DFT results

1. As₄SeTh₅ (space group No. 71), (105) facet: r²SCAN adsorption energy of the undissociated NH₃ molecule with the r²SCAN meta-GGA -1.01 eV